DFT results

Formula; Case; Theory; Remark; Result
CH₃OH* → CH₂OH* + H* on Ru(0001) already carrying 5.9 × 10¹⁴ CH₃/cm²; 1.02 nm² cell; harmonic transition-state theory on r2SCAN+rVV10//rev-vdW-DF2; "the same calculation in rev-vdW-DF2 missed its lab check on clean surfaces' barriers; any barrier to entering the layer is left out"; log10 of the reactive sticking probability at 300 °C, assuming no blocking by the layer -4.9
β-Si₃N₄; interstitial H atom paired with Si on the N site, on the N site with 3 Si neighbours at a mean 1.74 Å, net spin 1 μB at charge -1 and 0 μB at charge -2, in a metastable form at charge -2; hybrid DFT (HSE06); "one charge is never the lowest (negative U); the pair isn't bound at some charges; such values missed their lab check"; "relaxation energy in charge state -1, from the equilibrium geometry of charge state -2 1.11 eV; S (q = -1, from the q = -2 geometry) 30; 1D effective phonon energy ħΩ, charge -1, -1/-2 CCD 32 meV; relaxation energy in charge state -2, from the equilibrium geometry of charge state -1 1.06 eV; S (q = -2, from the q = -1 geometry) 29; 1D effective phonon energy ħΩ, charge -2, -1/-2 CCD 31 meV"
bilayer of GaSe-type GaInSe2 (Se-Ga-In-Se from the bottom) midway between AbbA BccB and AbbA CaaC stacking; sites lettered from the bottom, anions in capitals; DFT-LDA; not checked against measurements; "total energy minus that of the AbbA BccB stacking sequence 20.05 meV per unit cell; vertical distance between the nearest atomic planes of adjacent layers 3.125 angstrom; electrostatic potential difference (vacuum above minus vacuum below) -439.2 mV"
near-surface F migration away from the bulk at Al-terminated θ-CuAl₂(001); the most weakly bound atom of an adsorbed layer of 5.5 F atoms/nm² (4 per cell), with the others left on the surface, from its most stable site up to 2.15 Å deep to that on the surface; rev-vdW-DF2; "not checked against measurements; the saddle leads to a state with another adatom moved"; "overall activation energy (no ZPE) 0.61 eV; ZPE(TS) − ZPE(IS) -0.03 eV"
non-crystalline In-Zn oxide of metal composition In:Zn = 1:2; "O atom (bonded to 1 In and 3 Zn; 2.85 Å from the defect) at an O vacancy holding two H (charge 0; as two H on metals; the missing O was bonded to 1 In and 3 Zn; nearest metals Zn at 1.8 Å, In at 1.8 Å, Zn at 2.2 Å, Zn at 2.7 Å and In at 3.2 Å)"; HSE06 on r2SCAN geometries; "such values missed their lab check; a learned potential made the glass"; C_Q(¹⁷O) 2.57 MHz
initially bare rutile TiO2(110), after replacing 1.7 O per nm² by S; reaction O(surface) + H2S(g) → S(surface) + H2O(g), 1.15 nm² cell; rev-vdW-DF2//r2SCAN+rVV10; "not checked against measurements; sensitive to the slab's thickness"; "integral reaction energy at this coverage, averaged from zero coverage 0.67 eV; average ΔE of reaction over the coverage range from 0.9 per nm² to the present coverage 0.67 eV"
amorphous In-Ga oxide (In:Ga = 2:1); "O atom (bonded to 2 In and 2 Ga; 3.23 Å from the defect) at interstitial H (charge -1; as H on metal; nearest metals Ga at 1.7 Å, In at 1.9 Å, Ga at 3.0 Å, In at 3.2 Å and In at 3.4 Å)"; LAK on r2SCAN geometries; "such values missed their lab check; a learned potential made the glass; the structure isn't a minimum in HSE06; usually not the lowest form at this charge"; C_Q(¹⁷O) -2.21 MHz
alpha-Al₂O₃; Ge atom occupying an Al lattice site paired with a Ge atom occupying an Al lattice site, charge 0, atom: Ge with 6 O at 1.90 to 1.91 Å, part of the defect; DFT (r2SCAN); -; ground-state Bader charge of Ge 2.53 e
short-circuited Al(001)/BaTiO₃(001)/Al(001) capacitor with a tetragonal P4mm film; 16 cation planes thick, ending in TiO2 below and BaO above, fcc Al strained to fit the film, started as one domain, polarized away from the top interface; PBEsol on r2SCAN+rVV10 geometries; "not checked against measurements; an electrode reconstructed; carriers spilled into the film in r2SCAN+rVV10, so barriers and fields reflect a pinned band edge, not the interface"; out-of-plane electric field E_z inside the film (negative if antiparallel to P) 1.0 MV/cm
amorphous 1:3:6 indium-gallium-zinc oxide; In atom (bonded to 6 O at 2.09 to 2.53 Å), defect-free, quenched sample 5; r2SCAN with semicore states; "such values missed their lab check, which had only other elements; a learned potential made the glass"; ¹¹⁵In quadrupolar coupling constant C_Q 297 MHz
ClF₃ on the wurtzite ZnO (101̄0) surface, bare; coverage 0.75 per nm², reacted: split into F2Cl (on O and Zn) and F (on Zn), 1 Cl-F bond opened; r2SCAN+rVV10; "not checked against measurements; other products may be lower"; reactive adsorption energy E_ads vs. gas-phase adsorbate (more negative = stronger binding) -3.08 eV
amorphous InGaZnO4 of low density (5.53 g/cm³); "O atom (bonded to 1 In, 2 Ga and 1 Zn; 3.61 Å from the defect) at two interstitial H from a split H2 (charge 0; as one H on metal and a hydroxyl; the metals nearest to either H are Zn at 1.6 Å, Ga at 2.4 Å, Zn at 2.5 Å, Ga at 2.6 Å and Zn at 2.7 Å)"; DFT (r2SCAN); "not checked against measurements; a learned potential made the glass; with the core hole its sign may differ"; "O 1s binding energy shift in the initial-state approximation, relative to the O mean in the pristine film 0.11 eV; O 1s binding energy shift in the initial-state approximation, relative to the same atom without the defect -0.07 eV"
amorphous 3:2:1 indium-gallium-zinc oxide; "O atom (neighbours Ga at 1.83 Å (which has 4 O), Zn at 1.94 Å (4 O), In at 2.35 Å (6 O), In at 2.50 Å (6 O); 2.53 Å from the defect) at an O vacancy (charge +2; the missing O was bonded to 2 In and 1 Ga; nearest metals Ga at 2.3 Å, In at 2.5 Å, In at 2.6 Å, Zn at 2.9 Å and In at 3.1 Å)"; LAK ΔSCF on r2SCAN geometries; "not checked against measurements; a learned potential made the glass; without the cell's charged background, about 0.2 eV higher per unit of positive charge"; O 1s XPS binding energy shift vs. the mean over O atoms in the defect-free film 0.37 eV
product complex of the gas-phase protolysis Cu(hfac)(vtms) + HI → Cu(vtms)I + Hhfac; "singlet; Hhfac: hexafluoroacetylacetone (enol), hfac: hexafluoroacetylacetonate, vtms: vinyltrimethylsilane, SiC5H12"; PBE0-D3(BJ)//ωB97X-D3(BJ); not checked against measurements; ΔH(298 K) relative to separated reactants -41.5 kJ mol⁻¹
freestanding ZrO₂ membrane with (001) faces and 2 cation layers, derived from the polar oIII polymorph (Pca2_1); polar axis c, with 2 H2O taken up on each face per 27 Å² cell; r2SCAN+rVV10; "not checked against measurements; it may have no barrier to the lower form; only metastable"; "average M–O_3c bond length on the negative polar face 2.11 angstrom; average partial charge (Bader) of O with cation coordination number 3 at the negative polar surface -1.30 e; average bond length of OH coordinated to 2 cations on the negatively polarized surface 2.23 angstrom; average Bader charge q_B of OH bridging 2 cations on the negatively polarised face -0.68 e"
clean (100)-oriented MgO surface; "F atom (in FN; bonded to N, and to Mg of the surface) of reacted NF3 (split into FN (on Mg and O) and 2 × F (on Mg)), coverage 0.71 per nm²"; PBEsol ΔSCF on r2SCAN+rVV10 geometries; "its lab check passed, but had no case like this; other products may be lower; less sure, as electrons probably drifted into a level that the hole pulls down"; BE(F 1s) relative to E_vac of the surface prior to adsorption (single-line experimental calibration) 689.47 eV